Mn1 O10 P2 V2 (P2_1/c, #14); r²SCAN+U shifted to the HSE06 gap; onset of direct absorption at 1 per μm 3.17 eV; calculated onset above band gap 0.06 eV; onset of direct absorption at 10 per μm 3.62 eV; direct absorption at 589 nm 0.00 per μm; efficiency of an ideal solar cell 0.5 μm thick by direct absorption 2.9 %
boron carbide (Cm, #8); r²SCAN shifted to the HSE06 gap; onset of direct absorption at 1 per μm 4.49 eV; calculated onset above band gap 0.69 eV; onset of direct absorption at 10 per μm 4.88 eV; direct absorption at 589 nm 0.00 per μm; efficiency of an ideal solar cell 0.5 μm thick by direct absorption 0.0 %
Mn1 Mo2 O8 (P-1, #2); r²SCAN+U+rVV10 shifted to the HSE06 gap; onset of direct absorption at 1 per μm 3.61 eV; calculated onset above band gap 0.27 eV; onset of direct absorption at 10 per μm 3.83 eV; direct absorption at 589 nm 0.00 per μm; efficiency of an ideal solar cell 0.5 μm thick by direct absorption 1.0 %
Ba2 Dy1 Np1 O6 (C2/m, #12); r²SCAN shifted to the HSE06 gap (remark: 4f levels left out); onset of direct absorption at 1 per μm 4.63 eV; calculated onset above band gap 1.54 eV; onset of direct absorption at 10 per μm 5.63 eV; direct absorption at 589 nm 0.00 per μm; efficiency of an ideal solar cell 0.5 μm thick by direct absorption 0.9 %
Na3 O4 Rb1 Sn1 (I4_1/a, #88); r²SCAN shifted to the HSE06 gap; onset of direct absorption at 1 per μm 4.01 eV; calculated onset above band gap 0.02 eV; onset of direct absorption at 10 per μm 4.45 eV; direct absorption at 589 nm 0.00 per μm; efficiency of an ideal solar cell 0.5 μm thick by direct absorption 0.0 %
Na1 Nb1 O12 P3 Sc1 (R3c, #161); r²SCAN shifted to the HSE06 gap; onset of direct absorption at 1 per μm 4.34 eV; calculated onset above band gap 0.16 eV; onset of direct absorption at 10 per μm 4.56 eV; direct absorption at 589 nm 0.00 per μm; efficiency of an ideal solar cell 0.5 μm thick by direct absorption 0.0 %
F7 I1 Rb2 (C2/c, #15); r²SCAN shifted to the HSE06 gap; onset of direct absorption at 1 per μm 4.96 eV; calculated onset above band gap 0.00 eV; onset of direct absorption at 10 per μm 4.97 eV; direct absorption at 589 nm 0.00 per μm; efficiency of an ideal solar cell 0.5 μm thick by direct absorption 0.0 %
Cu(NH3)2CO3 (P21/c); r²SCAN+rVV10 shifted to the HSE06 gap; onset of direct absorption at 1 per μm 3.89 eV; calculated onset above band gap 0.00 eV; onset of direct absorption at 10 per μm 4.98 eV; direct absorption at 589 nm 0.00 per μm; efficiency of an ideal solar cell 0.5 μm thick by direct absorption 0.1 %